Simulation summary

[PBEsol ΔSCF on r2SCAN+rVV10 geometries] p(2×2) asymmetric-dimer reconstruction of clean Si(100), I atom (bonded to Ti, and to Si of the surface; one of 3 alike) of intact adsorbed TiI4, adsorption density 0.85 nm⁻² (remark: its lab check passed, but had no case like this; at best metastable, as a reacted form is lower; less sure, as electrons probably drifted into a level that the hole pulls down): core-level I 3d5/2 binding energy (from the vacuum level of the adsorbate-free surface, calibrated to one measured line) = 625.11 eV
[PBEsol ΔSCF on r2SCAN+rVV10 geometries] pristine anatase TiO₂(101), I atom (in H2ISi; bonded to Si, and to Ti of the surface) of reacted SiH2I2 (split into H2ISi (on O and Ti) and I (on Ti)), adsorption density 0.86 nm⁻² (remark: its lab check passed, but had no case like this; other products may be lower): core-level I 3d5/2 binding energy (from the vacuum level of the adsorbate-free surface, calibrated to one measured line) = 625.61 eV